DFT results

At the r2SCAN+rVV10 level, a Zr atom (in C7H12NOZr; bonded to O, N and 5 C, and to O of the surface) of the adsorbed product of the step O-Zr(C5H5)(NMe2)2* + H2O → O-Zr(C5H5)(NMe2)(OH)* + HNMe2 (earlier: ZrCp(NMe2)3 binds at O-H and loses NMe2 as HNMe2) on α-cristobalite SiO2(101) with 4.9 single silanols per nm² (coverage 0.61 per nm²) (remark: the product may have lower forms) shows a d_Zr-O of 1.97 angstrom, a d_Zr-N of 2.05 angstrom, a shortest Zr–C bond of 2.53 angstrom, a length of the longest zirconium–carbon bond of 2.55 angstrom, a zirconium–oxygen bond distance to the surface of 2.00 angstrom and a perpendicular height above the outermost heavy atom of the adsorbate-free substrate of 1.4 angstrom.